We ran ωB97M-V//ωB97X-D3(BJ) on the gas-phase dissociation ZnMe(SiH3) → ZnMe + SiH3 (remark: not checked against measurements) and found that its bond dissociation energy at 0 K is 3.03 eV.

We ran B2GP-PLYP-D3(BJ)//ωB97X-D3(BJ) on the gas-phase dissociation (SiMeCl2)2 → CH3SiCl2SiCl2CH2 + H (parent molecule: 1,1,2,2-tetrachloro-1,2-dimethyldisilane) (remark: not checked against measurements) and found that its bond dissociation energy at 0 K is 4.25 eV.